Calculated properties

(2×2)-O/Ru(0001) (0.25 ML, hcp hollow), surface Ru atom (bonded to H and 9 Ru, and to Si of the adsorbate; 1.2 Å below the adsorbate-free surface's top heavy atom; one of 2 alike) beside reacted SiH3 (split into SiH2 (on O and Ru) and H (on Ru)), adsorbed at an areal density of 0.99/nm² / r²SCAN ΔSCF on r²SCAN+rVV10 geometries (remark: its lab check passed, but had no case like this; other products may be lower) / BE(Ru 3d5/2) relative to the Fermi edge with single-line experimental calibration 279.72 eV / binding energy offset of the ruthenium 3d5/2 photoemission peak from the substrate's own peak -0.28 eV / Ru 3d5/2 XPS shift due to initial-state effects, measured from the substrate's own peak -0.36 eV / core-hole screening contribution to the Ru 3d5/2 BE shift relative to the substrate signal 0.08 eV